Q: What does rev-vdW-DF2 give for GeSb2Se4 (space group R3m)?
A: The atomic volume is 26.6 A^3/atom.